Y2NiIn8 [P4/mmm] by r2SCAN → real part of the relative permittivity at 633 nm -7.7, Im(ε) at 633 nm 32
TiRhSn [Cm] by r2SCAN → bulk modulus B 139 GPa